{"compound": "monoclinic Ba2BiSbO6", "system": "+3% uniaxial strain along [100]", "method": "PBEsol", "lowest Γ-point phonon frequency excluding acoustic modes (imaginary reported as negative) [1/cm]": -40.79, "ε∞ (isotropic average)": 5.555, "directionally averaged long-wavelength refractive index": 2.357}
{"compound": "CdHgSeTe", "space_group": "Pm", "system": "-1.6% uniaxial strain along [001]", "method": "N12", "lowest Γ-point phonon frequency excluding acoustic modes (imaginary reported as negative) [1/cm]": 21.56}
{"compound": "TaS2", "space_group": "R-3m, no. 166", "method": "optPBE-vdW", "lowest Γ-point phonon frequency excluding acoustic modes (imaginary reported as negative) [1/cm]": 208.3}
{"compound": "h-BN", "space_group": "P63/mmc, no. 194", "system": "+0.75% uniaxial strain along [1-100]", "method": "r²SCAN+rVV10", "lowest Γ-point phonon frequency excluding acoustic modes (imaginary reported as negative) [1/cm]": 52.67}
{"compound": "Si2CN4", "space_group": "Aea2, no. 41", "system": "-1.2% uniaxial strain along [100]", "method": "HSE06", "lowest Γ-point phonon frequency excluding acoustic modes (imaginary reported as negative) [1/cm]": 102.5}
{"compound": "LaTi2PdIr", "space_group": "I4mm, no. 107", "method": "MACE-MPA-0 (machine-learned potential)", "lowest Γ-point phonon frequency excluding acoustic modes (imaginary reported as negative) [1/cm]": 71.85}
{"compound": "In2GaAlSb4", "space_group": "P-4m2", "method": "BEEF-vdW", "lowest Γ-point phonon frequency excluding acoustic modes (imaginary reported as negative) [1/cm]": 41.27}
{"compound": "ZrCo2P2", "space_group": "P-3m1", "system": "+1% uniaxial strain along [11-20]", "method": "MACE-MPA-0 (machine-learned potential)", "lowest Γ-point phonon frequency excluding acoustic modes (imaginary reported as negative) [1/cm]": 144.5}
{"compound": "MgAl2O4", "space_group": "R3m, no. 160", "method": "r2SCAN", "lowest Γ-point phonon frequency excluding acoustic modes (imaginary reported as negative) [1/cm]": 231.1, "mean κ_lat (T = 300 K) [W/m-K]": 27.10, "lattice thermal conductivity κ⊥ (normal to c) at 300 K [W/m-K]": 26.93, "c-axis lattice thermal conductivity at 300 K [W/m-K]": 27.44, "direction-averaged lattice contribution to the thermal conductivity at 300 K with every element isotopically pure [W/m-K]": 27.34, "observed": "MgAl2O4 (Fd-3m): thermal conductivity 15 W/(m K) (ceramic); MgAl2O4 (spinel, Fd-3m): thermal conductivity 0.15 W/(cm K) (single crystal, 298 K), thermal conductivity 15.1 W/(m K) (ceramic)"}
{"compound": "NaGeP", "space_group": "P3m1, no. 156", "method": "PBEsol", "lowest Γ-point phonon frequency excluding acoustic modes (imaginary reported as negative) [1/cm]": 94.85, "ε∞ (isotropic average)": 10.81, "mean κ_lat (T = 300 K) [W/m-K]": 5.177, "lattice thermal conductivity κ⊥ (normal to c) at 300 K [W/m-K]": 6.683, "c-axis lattice thermal conductivity at 300 K [W/m-K]": 2.166, "direction-averaged lattice contribution to the thermal conductivity at 300 K with every element isotopically pure [W/m-K]": 5.400}
{"compound": "YNi3Ag2", "space_group": "P6/mmm, no. 191", "method": "PBEsol", "lowest Γ-point phonon frequency excluding acoustic modes (imaginary reported as negative) [1/cm]": -59.92}
{"compound": "BaMnWO6", "space_group": "P312, no. 149", "method": "CHGNet 0.3.0 (machine-learned potential)", "lowest Γ-point phonon frequency excluding acoustic modes (imaginary reported as negative) [1/cm]": 71.58}